We ran HSE06 on MgCdZn4Se6 (P3m1) (-1.5% uniaxial strain along [1-100]) and found that its computed smallest direct gap is 1.939 eV, its orientationally averaged effective hole mass (harmonic average) is 0.466 mₑ, its E(ε) − E(0) is 1.245 meV/atom and its applied uniaxial stress (σ > 0 for tension) is -0.983 GPa.
When SrTa2O6 (P-31m) (+2.4% biaxial strain in the (10-10) plane, other dimensions held) is calculated with r2SCAN (remark: doubtful), the electron effective mass m* is 2.75 mₑ.
We ran PET-OMAD-S (machine-learned potential) on BaAl4 (I4/mmm, #139) (biaxially strained by -1.5% in the (001) plane) and found that its min. optical phonon freq. at Γ (imag. as negative) is 81.25 cm^-1.
We ran HSE06 on W2Ru7Pt (P3m1, #156) and found that its V/N is 13.9 Å³/atom.
We ran B3PW91 on NaPbCoH6 (F-43m, #216) and found that its computed band-gap energy is 3.09 eV.
We ran PBEsol on ZnPbSeTe (P3m1) and found that its electron effective mass m* is 0.42 mₑ.
We ran GFN1-xTB (tight binding) on Zr2WMoS8 (Pmm2, #25) (remark: doubtful: it relaxed to a cell whose proportions differ from the given one's by over 8%) and found that its computed smallest direct gap is 0.214 eV.
We ran HSE06 on Ba5SnS6 (C2/m, #12) (biaxially strained by -1.5% in the (100) plane) and found that its V/N is 31.0 Å³/atom.